Computed values

Crystal & Symmetry & Method & Result \\
\hline
rhombohedral KNpF$_6$ & R$\bar{3}$m & r2SCAN+U & Np spin moment magnitude (with SOC) 1.67 Bohr magnetons; total spin magnetic moment with spin-orbit coupling 1.90 μB per formula unit \\
RbMnHfS3 & Cmcm & DFT-r2SCAN & Mn spin moment magnitude (with SOC) 3.68 Bohr magnetons; Hf spin moment magnitude (with SOC) 0.19 Bohr magnetons; total spin magnetic moment with spin-orbit coupling 4.00 μB per formula unit \\
orthorhombic PuBrF$_2$ & Cmcm & r2SCAN+U & Pu spin moment magnitude (with SOC) 4.36 Bohr magnetons; total spin magnetic moment with spin-orbit coupling 4.87 μB per formula unit \\
monoclinic LiMn$_5$I$_{12}$ & C2/m & r2SCAN+U+rVV10 & Mn spin moment magnitude (with SOC) 4.58 Bohr magnetons; total spin magnetic moment with spin-orbit coupling 24.08 μB per formula unit \\